| Formula | Space group | System | Functional | Density of states within about 0.4 eV of the Fermi level [states/eV per atom] |
|---|---|---|---|---|
| HfTi5NbN7 | Imm2 | Mo substituting for Ti (site 5 of 5), 20% Mo | PBEsol | 0.420 |